Calculated properties

| compound | space group | case | functional | remark | result | expt. |
|---|---|---|---|---|---|---|
| HfGe2NbO8 | C222, orthorhombic | +1.2% uniaxial strain along [010] | PET-OMat-S (machine-learned potential) | - | volume 12.8 Å³ per atom | - |
| manganese sulfide (MnS) | P6_3/mmc, hexagonal | at 5 GPa | PBE | - | a 3.394 Å; cell parameter along the c axis 5.802 Å; mass density 4.991 g/cm3; average nearest-neighbor distance 2.438 Å; min. S–1NN distance 2.438 Å; maximum first-shell bond length around sulfur 2.438 Å | MnS (Fm-3m) at ambient pressure: density 3990 kg/m³, or 3.99 g/cm³ (298 K) |
| GeSc2TiO6 | R3 | - | PBEsol | doubtful | directionally averaged hole effective mass (harmonic mean) 5.358 mₑ | - |
| CdZnTe2 | P3m1, trigonal | - | PET-OMat-S (machine-learned potential) | - | Voigt–Reuss–Hill shear modulus 16.55 GPa; Hill-averaged Young's modulus 43.25 GPa; elastic tensor component C11 58.83 GPa; elastic tensor component C12 28.90 GPa; elastic tensor component C13 21.22 GPa; elastic tensor component C33 75.86 GPa | - |
| Sc6InN7 | R-3m, rhombohedral | -2% uniaxial strain along [11-20] | MACE-MPA-0 (machine-learned potential) | - | strain energy Es 5.533 meV atom⁻¹; longitudinal stress in uniaxial tension (+) or compression (−) -7.692 GPa | - |
| lithium thiogallate (LiGaS2) | R-3m, rhombohedral | - | PBEsol | - | directionally averaged hole effective mass (harmonic mean) 0.560 mₑ | - |
| Hg3SSeTe | P3m1, trigonal | -0.8% biaxial strain in the (0001) plane | Stillinger-Weber (force field) | - | volume 28.5 Å³ per atom | - |
| MoWTe4 | - | sheet, +1.5% biaxial strain in its plane | LDA | without LO-TO splitting | highest phonon wavenumber at q = 0 (without LO–TO splitting) 288 cm-1 | - |